Calculated properties

crystal; space group; measured; method; result
monoclinic Ti2CrO6; C2/c; -; DFT (PBE); "theoretical density 3.98 g/cm³; energy relative to competing phases 55 meV per atom; crystal binding energy relative to isolated atoms 6.33 eV/atom; density of states at the Fermi energy 0.17 per eV per atom"
KNa2P; Pmmn; -; LAK; "theoretical density 1.76 g/cm³; energy relative to competing phases 25 meV per atom"
orthorhombic AcSbTe; Pnma; -; r²SCAN+rVV10; "theoretical density 7.73 g/cm³; crystal binding energy relative to isolated atoms 4.55 eV/atom; density of states at the Fermi energy 0.01 per eV per atom"
triclinic AgSbSeS; P-1; -; r²SCAN+rVV10; "theoretical density 5.95 g/cm³; crystal binding energy relative to isolated atoms 3.18 eV/atom"
NiTcO3; Pnna; -; r²SCAN+U; "theoretical density 6.27 g/cm³; energy relative to competing phases 67 meV per atom"
hexagonal Al3Zr5; P6_3/mcm; Al3Zr5 (phase not stated): density 5.392 g/cm³ (X-ray density); DFT (r2SCAN); "theoretical density 5.35 g/cm³; energy relative to competing phases 62 meV per atom; crystal binding energy relative to isolated atoms 5.29 eV/atom; density of states at the Fermi energy 1.10 per eV per atom"
rhombohedral Ni2NaO4; R-3m; -; DFT (r2SCAN); "theoretical density 4.44 g/cm³; energy relative to competing phases 10 meV per atom; crystal binding energy relative to isolated atoms 4.35 eV/atom"
BiMgTaO6; P-421m; -; DFT (r2SCAN); "theoretical density 7.79 g/cm³; energy relative to competing phases 41 meV per atom; crystal binding energy relative to isolated atoms 5.47 eV/atom"
hexagonal GaMgSc; P6_3/mmc; -; DFT (r2SCAN); "theoretical density 3.93 g/cm³; energy relative to competing phases 47 meV per atom; crystal binding energy relative to isolated atoms 3.29 eV/atom; density of states at the Fermi energy 0.60 per eV per atom"
rhombohedral Zn2Co15Th2; R-3m; -; DFT (r2SCAN); "theoretical density 9.81 g/cm³; energy relative to competing phases 27 meV per atom; crystal binding energy relative to isolated atoms 4.57 eV/atom; density of states at the Fermi energy 0.65 per eV per atom"
hexagonal ordered AgTa0.5Nb0.5S2; P-6m2; -; DFT (r2SCAN); "theoretical density 6.75 g/cm³; crystal binding energy relative to isolated atoms 4.91 eV/atom; density of states at the Fermi energy 0.11 per eV per atom"
tetragonal ZnSrAsF; P4/nmm; -; DFT (r2SCAN); "theoretical density 5.35 g/cm³; energy relative to competing phases -18 meV per atom; crystal binding energy relative to isolated atoms 3.87 eV/atom"